Simulation summary

Crystal; Case; Theory; Remark; Bader charge of the reacting N atom at the transition state [e]; Bader charge of the reacting Si atom at the transition state [e]
β-Si3N4(10-10) with 4.5 NH2 and 4.5 NH per nm²; "etch step (*N)2Si(OH)2 + H2O(g) + H2O(g) → (*N)Si(OH)3 + *NH + H2O(g) (H2O breaking the Si-N back bond, with a second H2O as the proton's relay; once the site has reacted with 1 H2O), 1.32 nm² cell"; r²SCAN+rVV10; charges from the smooth valence density; -2.12; 3.12